Q: What does rev-vdW-DF2 give for the band of the N-C stretch of CH3 bonded to N (mixed with the N-C stretch of CH2 bonded to C and N; C-C stretch of CH3 bonded to C; the highest in wavenumber of 3 such; one mode per cell) at the reacting site after the step N-H* + Hf(NEtMe)4 → N-Hf(NEtMe)3* + HNEtMe on β-Si3N4(0001) with 6.0 NH2 and 6.0 NH per nm² (1.5 nm² cell) (remark: not checked against measurements; the product may have lower forms)?
A: The infrared intensity per cell for polarization perpendicular to the surface is 1.3 km/mol.

Task: estimate the DFT-PBEsol result for the band of the bend of OH bonded to Si (mixed with the Si-O stretch of OH bonded to Si; motion of the slab's own bonds; the lower in wavenumber of 2 such; one mode per cell) at the reacting site after the step O-H* + Si(nPr)(OMe)3 → O-Si(OMe)3* + C3H8 on amorphous SiO2 with a surface OH density of 4.1 nm⁻² (1.5 nm² cell) (remark: not checked against measurements; one small patch, and a learned potential made the glass; the product may have lower forms).
Answer: infrared intensity per cell for polarization perpendicular to the surface 15 km/mol

Q: What does r2SCAN+rVV10 give for the band of the rock of CH3 bonded to C (mixed with the rock of CH2 bonded to two C; rock of CH2 bonded to C and Si; one mode per cell) at the reacting site after the step Si-H* + Si(nPr)(OMe)3 → Si-Si(nPr)(OMe)2* + MeOH on H–Si(100)(2×1) with one Si–H bond per dimer atom (1.2 nm² cell) (remark: not checked against measurements; the product may have lower forms)?
A: The infrared intensity per cell for polarization perpendicular to the surface is 12 km/mol.

Task: estimate the DFT-PBEsol result for the band of the Al-O stretch of OH bonded to Al, Ga and In (mixed with the Ga-O stretch of O bonded to Al, Ga and In; 2 modes per cell) at the reacting site after the step O-H* + O-AlMe2* → (O)2AlMe* + CH4 (earlier: AlMe3 monomer binds at O-H and loses Me as CH4) on amorphous InGaZnO4 with a surface OH density of 6.9 nm⁻² (1.2 nm² cell) (remark: not checked against measurements; one small patch, and a learned potential made the glass; another conformer than in r2SCAN+rVV10; the product may have lower forms).
Answer: infrared intensity per cell for polarization perpendicular to the surface 2.8 km/mol

Task: estimate the rev-vdW-DF2 result for the band of the antisymmetric deformation of CH3 bonded to C (the higher in wavenumber of 2 such; 3 modes per cell) at the reacting site after the step AlMe2(OiPr) → AlMe(OiPr)* + Me* on pristine Ru(0001) slab (1.0 nm² cell) (remark: not checked against measurements; the product may have lower forms).
Answer: infrared intensity per cell for polarization perpendicular to the surface 3.5 km/mol